First-principles data

- a bilayer of GaSe-type GaInS2 (S-Ga-In-S from the bottom) on HfSe2 midway between AbC AccA and AbC BaaB stacking, sites lettered from the bottom, anions in capitals, strained to a common lattice: HSE06-D3(BJ) on r²SCAN+rVV10 geometries (remark: not checked against measurements) potential step ΔV (upper minus lower vacuum) -397.5 mV